DFT results

Calculations on tetragonal Sc₅Bi₄Te (I4/m, No. 87) with DFT (r2SCAN) yield a plasma frequency of 3.0 eV, a v_F,rms of 0.56 ×10⁶ m/s, an ω_log of 16 meV, a coupling-weighted RMS phonon energy of 19 meV, a product λ⟨ω²⟩ of electron-phonon coupling strength and mean-square phonon energy of 59 meV² and a phonon energy ħω where cumulative λ(ω) reaches λ/2 of 21 meV. Calculations on orthorhombic barium cuprate (Cmcm, No. 63) (temperature: 300 K) with DFT (r2SCAN) yield a median free path of the heat carriers of 6.8 nm, a median group velocity of heat-carrying phonons of 2.6 km/s and a median lifetime of heat-carrying phonons of 2.4 ps. With DFT (r2SCAN), we obtain for monoclinic Zn₂VO₃(PO₄) (Cm, No. 8) (remark: signs depend on the cell's orientation) a d31 coefficient of -17.1 pC/N, a d32 coefficient of 2.3 pC/N, a d33 coefficient of 7.8 pC/N and a d35 coefficient of 22.6 pC/N. Calculations on n-type carriers in orthorhombic ordered Mg₀.₅Zn₀.₅Se (Pmc2₁, No. 26) with HSE06 + spin-orbit coupling yield a S (900 K, doping 1e+18 cm⁻³) of -416 μV K⁻¹, a S (900 K, doping 1e+19 cm⁻³) of -226 μV K⁻¹ and a S (900 K, doping 1e+20 cm⁻³) of -80 μV K⁻¹.